First-principles data

compound	symmetry	functional	remark	hole mass (harmonic mean over directions) [m_e]
K₃TaNbSbO₉	Amm2	PBE	doubtful	1.369
ordered WSe₁.₅Te₀.₅	C2/m	LDA	-	1.024
ZnSnBr₆	R3	LDA	doubtful	1.132
MgAlInS₄	Imma	LDA	-	0.806